First-principles data

TASK run on Si vacancy near the SiO2/relaxed Si0.5Ge0.5(001) interface, 4.9 angstroms inside the Si0.5Ge0.5 from interface 2, at a site with 2 Ge and 2 Si bonds (remark: one site in one model; shallow levels aren't counted; the defect moves or rebonds away from this site; its rebonding leaves an atom further out short of a bond) finished: equilibrium trap charge state with the Fermi level at E_v of Si0.5Ge0.5 = 0.00 e, lowest-energy charge state with the Fermi level at the Si0.5Ge0.5 CBM = -2 e
DFT-r2SCAN run on Si vacancy near the interface of pseudomorphic Si0.5Ge0.5 on Si(001), 2.1 angstroms inside the Si0.5Ge0.5 from interface 1, at a site with 1 Ge and 3 Si bonds (remark: one site in one model; shallow levels aren't counted) finished: equilibrium trap charge state with the Fermi level at E_v of Si0.5Ge0.5 = 0.00 e, lowest-energy charge state with the Fermi level at the Si0.5Ge0.5 CBM = -1 e